Simulation summary

At the MS2 level, Na2Tl2PBr (#99) shows a computed Eg (direct) of 0.464 eV.

According to rev-vdW-DF2, ordered W0.25Mo0.75Te2 (#187) (biaxially strained by +1.2% in the (0001) plane) has a computed Eg (direct) of 0.861 eV.

According to PBE, ordered Cd0.5Zn0.5F2 (#141) has a computed Eg (direct) of 2.920 eV.

At the HSE06 level, ordered Sc0.5Ga0.5N (#123) shows a computed Eg (direct) of 1.375 eV.